Simulation summary

compound; symmetry; case; functional; remark; result
amorphous indium-gallium oxide (3:1 In:Ga); -; "O atom (bonded to 2 In and 1 Ga; 3.27 Å from the defect) at interstitial H (charge -1; as a hydroxyl; nearest metals Ga at 2.3 Å, In at 2.7 Å, In at 2.8 Å, In at 2.9 Å and In at 3.1 Å)"; HSE06 on r2SCAN geometries; "such values missed their lab check; a learned potential made the glass; metals trap two of the electrons, and in HSE06 such forms are almost never as stable as charge +1; includes a lasting rearrangement of the glass"; oxygen-17 quadrupolar coupling C_Q 6.35 MHz
an N vacancy near the interface of SiO2 on Si3N4 (model 2); -; 6.3 Å into the amorphous Si3N4 from interface 2, at a site bonded to 3 Si; hybrid DFT (HSE06); "one site in one model; shallow levels aren't counted; its rebonding leaves an atom further out short of a bond; the defect moves or rebonds away from this site"; "most stable defect charge state with the Fermi energy at the amorphous Si3N4 valence-band edge 3 e; q at E_F = E_CBM of amorphous Si3N4 -3 e"
atomic N adsorbed on GaN(0001), with H on three in four of the top Ga atoms; -; coverage 0.95 per nm², reacted: NH2 (with H2 from the surface, on Ga); rev-vdW-DF2//r2SCAN+rVV10; "not checked against measurements; the slab has an unscreened polarization field; other products may be lower"; energy change on reactive adsorption of the gas-phase molecule (negative if exothermic) -5.14 eV
hexagonal lanthanum oxide; No. 164; Si-vacancy pair (Si_La–Va_O), charge +2, at a 6-fold site of O, C1 but nearly Cs symmetry, atom: the defect's Si, with 4 O as neighbours; DFT (r2SCAN); -; "on-site IFC along the stiffest principal axis (rest of the lattice fixed) 42.4 eV/Å²; on-site IFC (intermediate axis, other atoms fixed) 41.8 eV/Å²; self-force constant along the softest principal axis with the rest of the lattice frozen 33.8 eV/Å²"
amorphous indium-gallium oxide (1:2 In:Ga); -; "Ga atom (bonded to 4 O; to 5 O without the defect; 2.11 Å from the defect) at an O vacancy (charge 0; the missing O was bonded to 3 Ga; nearest metals Ga at 1.6 Å, Ga at 2.0 Å, Ga at 2.1 Å, In at 3.3 Å and Ga at 3.4 Å)"; LAK on r2SCAN geometries; "such values missed their lab check; a learned potential made the glass; includes a lasting rearrangement of the glass"; nuclear quadrupole coupling constant C_Q of ⁷¹Ga -23.5 MHz
pristine AlN(10-10); -; "C atom (in C2H6N; bonded to 3 H and N; C-N 1.45 Å) of reacted HfCp(NMe2)3 (split into C9H17HfN2 (on Al and N) and C2H6N (on Al)), coverage 0.59 per nm²"; HSE06 ΔSCF on r2SCAN+rVV10 geometries; "its lab check passed, but had no case like this; other products may be lower"; E_B(C 1s) (adsorbate-free surface E_vac = 0, calibrated to one experimental line) 289.92 eV
(110) surface of GaP, otherwise clean; -; "reaction Al(CH3)2* → AlCH3* + CH3* (decomposition of an adsorbed fragment; the group's CH3 moves to a surface Ga atom that is bonded to its site, and its Al atom bonds to a surface P atom that is two bonds from its site) at two bonded surface atoms (Ga-CH3 and P-Al(CH3)2), 1.25 nm² cell"; r2SCAN+rVV10; "the surface rearranged as it relaxed; charges from the smooth valence density"; "transition-state Bader charge of the reacting phosphorus atom -1.24 e; transition-state Bader charge of the reacting gallium atom 0.89 e; transition-state Bader charge of the reacting aluminum atom 2.15 e; transition-state Bader charge of the reacting carbon atom -0.36 e"
product complex of the gas-phase abstraction Co(acac)2 + NH2 → Co(CH3C(O)CHC(CH2)O)(acac) + NH3; -; "quintet; acac: acetylacetonate"; ωB97M-V//ωB97X-D3(BJ); not checked against measurements; H(298 K) − ΣH(free reactants, 298 K) -91.3 kJ mol⁻¹
amorphous Ga-Zn oxide (Ga:Zn = 1:2); -; Ga atom (bonded to 5 O at 1.86 to 2.13 Å), defect-free, quenched sample 4; DFT (r2SCAN); "such values missed their lab check; a learned potential made the glass"; "nuclear quadrupole coupling constant C_Q of ⁷¹Ga -10.4 MHz; electric field gradient asymmetry parameter 0.38"
(0001)-oriented β-Si3N4 with 6.0 NH2 and 6.0 NH surface species per nm²; -; band of the antisymmetric Si-N stretch of N bonded to Hf and two Si (one mode per cell) at the reacting site after the step N-HfCl(NH2)2* + NH3 → N-Hf(NH2)3* + HCl (earlier: HfCl4 binds at N-H and loses Cl as HCl, then NH3 replaces the grafted group's Cl with NH2, releasing HCl (twice)), 1.5 nm² cell; DFT-PBEsol; "such values missed their lab check in r2SCAN+rVV10; the product may have lower forms"; harmonic frequency 1028 cm^-1
(101) face of α-cristobalite (SiO2) bearing 4.9 single silanols (≡Si–OH) per square nanometre; -; "reaction Al-O-H* + Sn(NMe2)4 → Al-O-Sn(NMe2)3* + HNMe2 (next cycle's ligand exchange; following O-H* + AlMe3 → O-AlMe2* + CH4 and then O-AlMe2* + H2O → O-AlMe(OH)* + CH4 and then O-AlMe(OH)* + H2O → O-Al(OH)2* + CH4; the grafted Al is bonded to one O and one OH of the surface), 1.63 nm² cell"; RPBE//r2SCAN+rVV10; "not checked against measurements; includes a rearrangement of the surface; the starting surface has a lower form"; adsorption energy E_ads of the reactant (negative = exothermic) -0.05 eV
the reaction Al(CH3)2Cl2* + RuCl(CO)3* → Ru(CH3)Cl(CO)3* + Al(CH3)Cl2* on Al/Ru-terminated RuAl(110); -; -; harmonic transition-state theory on RPBE//rev-vdW-DF2; "a bond is so stretched that an adsorbate may be little more than its pieces; the barrier may be far too high, as the path may not begin at the reactant's lowest pose; the path may not begin at the reactant's pose"; "200 °C forward rate constant per site at unit coverages, log10(k/s⁻¹) -6.2; 300 °C forward rate constant per site at unit coverages, log10(k/s⁻¹) -2.7; 400 °C forward rate constant per site at unit coverages, log10(k/s⁻¹) -0.2"